- Sr2HfPtO6 (C2/m), neutral Pt-on-Sr antisite, 30-atom cell, from the pure elements: GGA-PBEsol defect formation energy 8.0 eV